Relaxed structures from a DFT study of the aqueous equilibrium [Ge(H2SiO4)(OH)4]²⁻ + H4SiO4 ⇌ [Ge(H3SiO4)2(OH)4]²⁻; ligand, in any protonation state: silicate

They can include metastable forms and fragments. Learned potentials proposed many of the starting structures.

A dissolved species (1 Ge, 10 H, 12 O and 2 Si atoms, charge -2, singlet), relaxed in B3LYP-D4 in a continuum of water:
25
pbc="F F F"
Ge 0.127 -1.095 0.084
O 0.776 -0.245 1.663
Si -0.031 0.848 2.528
O 0.811 1.456 3.805
O -0.355 2.162 1.586
O -1.417 0.175 3.133
O -0.282 0.709 -0.662
Si 0.296 1.217 -2.08
O -0.216 2.721 -2.512
O -0.153 0.142 -3.248
O 1.937 1.394 -2.014
O -0.418 -1.916 -1.578
O 1.885 -0.96 -0.643
O -1.679 -1.095 0.726
O 0.437 -2.761 0.906
H 0.915 0.889 4.584
H -0.367 1.844 0.642
H -1.769 -0.416 2.42
H -1.15 2.824 -2.744
H -0.321 -0.737 -2.8
H 2.264 0.603 -1.517
H -1.342 -2.193 -1.486
H 2.014 -1.682 -1.274
H -2.169 -0.434 0.215
H 0.207 -3.453 0.269

A dissolved species (1 Ge, 8 H, 11 O and 2 Si atoms, charge -2, singlet), relaxed in B3LYP-D4 in a continuum of water:
22
pbc="F F F"
Ge -0.365 0.68 1.243
O 0.976 -0.634 1.53
Si 1.915 -1.207 0.313
O 3.314 -1.845 0.954
O 1.225 -2.608 -0.285
O 2.171 -0.085 -0.795
O -1.077 -0.315 -0.135
Si -1.232 0.199 -1.677
O 0.21 0.206 -2.43
O -2.175 -0.82 -2.563
O -1.945 1.685 -1.637
O -1.685 2.04 1.052
O 0.841 1.904 0.649
O -0.963 0.391 2.934
H 3.998 -1.202 1.19
H 0.272 -2.525 -0.441
H 1.028 0.096 -1.809
H -3.125 -0.815 -2.376
H -1.973 2.02 -0.701
H -2.504 1.779 1.498
H 1.526 1.381 0.167
H -0.433 -0.324 3.319

A dissolved species (1 Ge, 6 H, 10 O and 2 Si atoms, charge -2, singlet), relaxed in B3LYP-D4 in a continuum of water:
19
pbc="F F F"
Ge -1.241 -0.787 0.03
O 0.28 -1.341 0.81
Si 1.786 -0.631 0.798
O 2.258 -0.569 -0.803
O 2.818 -1.708 1.531
O 1.836 0.769 1.538
O -0.216 0.49 -1.24
Si -0.757 1.776 -0.403
O -1.799 0.891 0.549
O 0.388 2.566 0.443
O -1.599 2.889 -1.274
O -1.748 -1.732 -1.425
O -2.438 -1.604 1.153
H 1.52 -0.139 -1.293
H 2.843 -2.602 1.161
H 1.019 1.89 0.918
H -1.246 3.789 -1.324
H -1.277 -1.382 -2.197
H -2.427 -2.565 1.029

A dissolved species (1 Ge, 10 H, 12 O and 2 Si atoms, charge -2, singlet), relaxed in B3LYP-D4 in a continuum of water:
25
pbc="F F F"
Ge 0.414 -0.693 0.758
O 0.381 0.685 -0.639
Si 1.418 0.719 -1.877
O 1.175 -0.587 -2.856
O 2.958 0.762 -1.29
O 1.2 1.998 -2.889
O -1.483 -0.901 0.531
Si -2.535 0.297 0.296
O -2.362 1.41 1.503
O -2.312 0.989 -1.188
O -4.108 -0.184 0.242
O 0.392 -1.967 2.154
O 0.17 0.759 2.001
O 0.69 -2.004 -0.604
O 2.323 -0.546 0.935
H 0.967 -1.34 -2.243
H 1.432 2.877 -2.555
H -1.426 1.328 1.847
H -1.337 1.043 -1.314
H -4.512 -0.484 1.069
H -0.525 -2.257 2.265
H 0.208 0.37 2.887
H 1.423 -2.578 -0.339
H 2.505 0.005 1.709
H 2.944 0.3 -0.402

A dissolved species with 12 outer waters (1 Ge, 34 H, 24 O and 2 Si atoms, charge -2, singlet), relaxed in B3LYP-D4 in a continuum of water:
61
pbc="F F F"
Ge 0.354 -0.556 0.529
O 0.606 0.609 -0.996
Si 1.548 0.324 -2.277
O 0.931 -0.879 -3.223
O 3.053 -0.094 -1.719
O 1.68 1.617 -3.266
O -1.531 -0.182 0.443
Si -2.209 1.281 0.35
O -1.943 2.077 1.783
O -1.569 2.125 -0.905
O -3.819 1.223 0.065
O 0.057 -1.713 1.998
O 0.56 0.99 1.652
O 0.147 -1.97 -0.731
O 2.233 -0.94 0.623
H 0.565 -1.574 -2.637
H 2.029 2.429 -2.807
H -1.026 1.837 2.071
H -0.692 1.713 -1.131
H -4.382 0.605 0.611
H -0.853 -1.612 2.31
H 1.229 0.82 2.338
H 0.346 -2.815 -0.303
H 2.62 -0.492 1.399
H 2.943 -0.455 -0.787
O 4.907 1.924 -1.488
H 4.292 1.152 -1.551
H 5.286 1.871 -0.598
O -2.198 -2.408 -2.043
H -2.709 -1.574 -2.142
H -1.37 -2.175 -1.546
O 2.023 -2.469 3.641
H 1.224 -2.199 3.106
H 2.56 -2.94 2.969
O -5.241 -0.665 1.308
H -4.559 -1.368 1.136
H -5.308 -0.605 2.273
O 1.32 3.358 0.613
H 1.716 3.819 1.366
H 1.058 2.461 0.965
O 3.069 -3.432 1.164
H 2.761 -2.522 0.89
H 4.013 -3.453 0.95
O -3.156 -2.308 0.742
H -2.525 -1.542 0.686
H -3.127 -2.66 -0.166
O -1.4 -3.212 -4.534
H -1.705 -2.931 -3.634
H -2.017 -3.911 -4.795
O 2.707 3.619 -1.755
H 3.56 3.153 -1.599
H 2.216 3.528 -0.902
O 2.821 0.123 3.252
H 3.688 0.364 3.61
H 2.654 -0.811 3.533
O -1.986 4.85 1.808
H -2 3.865 1.803
H -2.871 5.105 2.106
O -3.867 -0.176 -2.406
H -4.749 -0.541 -2.575
H -3.965 0.342 -1.578

A dissolved species with 12 outer waters (1 Ge, 32 H, 23 O and 2 Si atoms, charge -2, singlet), relaxed in B3LYP-D4 in a continuum of water:
58
pbc="F F F"
Ge -0.447 0.442 0.755
O 1.031 -0.612 1.269
Si 2.205 -1.188 0.286
O 3.683 -1.093 1.037
O 2.012 -2.83 0.123
O 2.202 -0.405 -1.116
O -1.065 -0.898 -0.356
Si -1.232 -0.746 -1.979
O 0.217 -0.805 -2.702
O -2.132 -1.97 -2.611
O -2.066 0.655 -2.25
O -1.913 1.552 0.304
O 0.601 1.64 -0.137
O -0.952 0.49 2.498
H 4.099 -0.194 1.048
H 1.082 -3.165 0.228
H 1.035 -0.651 -2.098
H -3.097 -1.775 -2.657
H -2.114 1.19 -1.411
H -2.763 1.215 0.665
H 1.351 1.125 -0.518
H -0.326 -0.041 3.015
O 3.497 -3.956 -1.859
H 3.275 -3.498 -2.683
H 2.879 -3.577 -1.184
O -3.239 1.361 3.724
H -3.154 2.344 3.729
H -2.386 1.046 3.34
O -1.564 4.077 1.228
H -0.587 4.122 1.328
H -1.72 3.162 0.872
O -4.584 -0.683 -2.598
H -3.96 0.069 -2.558
H -5.027 -0.596 -3.456
O -0.582 -3.501 0.446
H -0.911 -4.002 -0.336
H -0.849 -2.573 0.255
O -4.388 0.683 1.343
H -5.08 1.312 1.09
H -4.112 0.955 2.256
O 1.244 3.808 1.35
H 1.73 4.434 0.793
H 1.105 3.008 0.78
O -1.532 -4.592 -1.941
H -1.808 -3.697 -2.246
H -2.358 -5.091 -1.849
O 4.763 1.419 0.866
H 5.728 1.413 0.958
H 4.594 1.489 -0.11
O -2.856 4.113 3.602
H -3.669 4.62 3.461
H -2.377 4.145 2.729
O 4.067 1.304 -1.755
H 3.337 0.634 -1.549
H 3.605 2.094 -2.073
O 5.574 -2.602 -0.445
H 4.96 -3.111 -1.015
H 4.971 -2.068 0.115
